Computed values

TaVMoGa<sub>4</sub> [I-4m2] / GGA-PBEsol / enthalpy of formation -0.16 eV per atom
BiAgBaS3 [No. 11] / SCAN (remark: doubtful: it includes the strain energy of another functional's geometry) / enthalpy of formation -1.01 eV per atom
CrFe<sub>3</sub> [Pm-3m] / RPA@PBEsol (remark: doubtful: it includes the strain energy of another functional's geometry) / enthalpy of formation 0.13 eV per atom
Ti<sub>4</sub>C<sub>2</sub>TeSe [P-6m2] / r²SCAN+rVV10 / enthalpy of formation -1.07 eV per atom
Mn3Sn [Pm-3n] / GGA-PBEsol (remark: not the ground state) / enthalpy of formation 0.25 eV per atom
B2 HfIr [Pm-3m] / PET-OMat-S (machine-learned potential) / enthalpy of formation -0.88 eV per atom [experimental value: HfIr (phase not stated): formation enthalpy -196.1 kJ/mol (crystal structure not reported)]
In4AlSb4As [I-4m2] / GGA-PBEsol / enthalpy of formation -0.09 eV per atom
Hf<sub>2</sub>TiGe<sub>2</sub> [P4/mbm] / HSE / enthalpy of formation -0.76 eV per atom
Hf<sub>2</sub>NbS<sub>5</sub>Te [Cm] / MACE-MPA-0 (machine-learned potential) (remark: doubtful: it includes the strain energy of another functional's geometry) / enthalpy of formation -1.27 eV per atom
TiMn<sub>2</sub>P<sub>2</sub> [I4/mmm] / optPBE-vdW / enthalpy of formation -0.64 eV per atom
ZrFe5B2 [Immm], spins ferromagnetic / TM (remark: doubtful: it includes the strain energy of another functional's geometry) / enthalpy of formation -0.36 eV per atom
Ta<sub>4</sub>Re [I4/m] / GGA-PBEsol / enthalpy of formation -0.19 eV per atom
BaMnAs<sub>2</sub>O<sub>8</sub> [C2/m] / r²SCAN / enthalpy of formation -1.96 eV per atom
TiS2 [Pa-3] / rSCAN (remark: doubtful: it includes the strain energy of another functional's geometry) / enthalpy of formation -1.20 eV per atom [experimental value: TiS2 (hexagonal, P-3m1): formation enthalpy -407.1 kJ/mol (298 K)]
InSbSe<sub>3</sub> [Cc] / GGA-PBEsol / enthalpy of formation -0.31 eV per atom
CdGaBiTe [R3m] / HSE (remark: doubtful: it includes the strain energy of another functional's geometry) / enthalpy of formation -0.29 eV per atom